crystal	symmetry	theory	remark	ω$_{max}$(Γ) [cm⁻¹]
Co$_3$Pt$_2$NiSi$_3$	P3m1, No. 156	DFT (PBEsol)	without LO-TO splitting	446
ScCoNiGe$_2$	I$\bar{4}$m2, No. 119	PET-OMat-S (machine-learned potential)	without LO-TO splitting	292
YInBi$_2$	P4/mmm, No. 123	DFT (PBEsol)	without LO-TO splitting	136
NaBi2NbO6	P21/c	MACE-MPA-0 (machine-learned potential)	without LO-TO splitting	653
FrAsSe$_3$	P2$_1$, No. 4	DFT (PBEsol)	without LO-TO splitting	302
Pd$_5$Sn	C2/m, No. 12	PET-OMat-S (machine-learned potential)	without LO-TO splitting	198
CaRh$_2$Al$_2$	P4/nmm, No. 129	DFT (PBEsol)	without LO-TO splitting	358
CrPt$_5$	Cmmm, No. 65	PET-OMat-S (machine-learned potential)	without LO-TO splitting	200
Sr2LaRh	R3m	DFT (PBEsol)	without LO-TO splitting	144
BaPt$_2$As	I$\bar{4}$2d, No. 122	DFT (PBEsol)	without LO-TO splitting	325
Ca$_6$AuAg	I4/mmm, No. 139	PET-OMAD-S (machine-learned potential)	without LO-TO splitting	184
Zr$_2$RuGe$_2$	P4/mbm, No. 127	PET-MAD-S 1.6 (machine-learned potential)	without LO-TO splitting	274
Sc$_6$SiTe$_5$	C2/m, No. 12	SevenNet-0 (machine-learned potential)	without LO-TO splitting	312
VTa$_2$NbC$_4$	R3m, No. 160	PET-MAD-S 1.6 (machine-learned potential)	without LO-TO splitting	646
Au5Al	P-62m	DFT (PBEsol)	without LO-TO splitting	189
Ba3Cu2O5	Immm	MACE-MPA-0 (machine-learned potential)	without LO-TO splitting	448
Sc$_3$NiZn$_2$	Cmmm, No. 65	PET-OMat-S (machine-learned potential)	without LO-TO splitting	240
Cd4ZnSSe4	R3m	Stillinger-Weber (force field)	without LO-TO splitting	363
La$_3$NPSb	P2$_1$/m, No. 11	SevenNet-l3i5 (machine-learned potential)	without LO-TO splitting	514
Pd$_2$Ga$_2$Al	P$\bar{3}$m1, No. 164	DFT (PBEsol)	without LO-TO splitting	311
V$_3$Ru$_3$Ga$_2$	R3m, No. 160	PET-OMAD-S (machine-learned potential)	without LO-TO splitting	277
SrZn$_2$Al$_5$	Immm, No. 71	MACE-MPA-0 (machine-learned potential)	without LO-TO splitting	305
Hf$_2$ZrN	Cmmm, No. 65	DFT (PBEsol)	without LO-TO splitting	633
Fe6Co5Ni	P-3m1	r2SCAN meta-GGA	without LO-TO splitting	281
In6Al7	R-3m	DFT (PBEsol)	without LO-TO splitting	343
Pd$_3$AuSn$_2$Sb$_6$	R$\bar{3}$, No. 148	DFT (PBEsol)	without LO-TO splitting	194
Zr3Fe2Au	P4/mmm	DFT (PBEsol)	without LO-TO splitting	232
Pb4S3Se	P21/m	DFT (PBEsol)	without LO-TO splitting	219
HfPTe	Immm, No. 71	DFT (PBEsol)	without LO-TO splitting	411
Li2ReBr6	P-31m	rVV10	not the ground state; without LO-TO splitting	262
Mg$_5$Sn$_2$	Ibam, No. 72	DFT (PBEsol)	without LO-TO splitting	275
ordered Mg$_{0.5}$Zn$_{0.5}$Se	Pna2$_1$, No. 33	DFT (PBEsol)	without LO-TO splitting	292